The point defect Mgᵢ in Sc₅S₇ (space group C2/m) was studied in DFT (PBEsol), where its volume occupied by a single inserted Mg atom equals 13.2 Å³ and its Δμ_tot of the cell upon incorporation of a single Mg atom equals 0.00 Bohr magnetons.
Within r2SCAN meta-GGA, interstitial Mg in Gd2Si2O7 (space group P21/c) is found to have a volume occupied by a single inserted Mg atom of 26.2 Å³ and a Δμ_tot of the cell upon incorporation of a single Mg atom of 0.08 Bohr magnetons.